DFT results

| Formula | Symmetry | Method | Remark | Heat of formation [eV per atom] |
|---|---|---|---|---|
| LiAgSc2Te4 | I-4, No. 82 | MS2 | doubtful: it includes the strain energy of another functional's geometry | -0.8 |
| YHfZr2N | P4/mmm, No. 123 | mBEEF | - | -0.6 |